Simulation summary

| formula | space group | case | functional | avg. NN distance rNN [Å] | smallest first-neighbour distance of arsenic [Å] | longest As–X distance (X = first-shell neighbor) [Å] |
|---|---|---|---|---|---|---|
| NbMo3As4 | Pm | +1% biaxial strain in the (001) plane, other dimensions held | GGA-PBEsol | 2.539 | 2.509 | 3.031 |